DFT results

As substituting for Si at the Σ13 (510)[001] symmetric tilt grain boundary in diamond-cubic Si (substituting for Si 3.5 Å from the boundary plane, charge +1, one solute atom per 1.51 nm²) was studied in DFT-r2SCAN (remark: not checked against measurements; no finite-size charge correction), where its segregation energy from a substitutional site in bulk Si (negative if bound) equals -0.10 eV.